When Cs2Pd2PtSe4 in Fmmm ((010) in-plane biaxial strain of -0.75%) is calculated with DFT (PBEsol) (remark: doubtful), the static dielectric constant is 10.5.
When HfZrRh6 in P4/mmm is calculated with BEEF-vdW, the formation energy is -0.73 eV per atom.
We ran LAK on ordered KNaSe0.5Te0.5 in P4mm (remark: doubtful) and found that its hole mass (harmonic mean over directions) is 0.903 m_e.
We ran DFT (PBEsol) on Y2BiTe in R-3m and found that its formation energy is -1.19 eV per atom.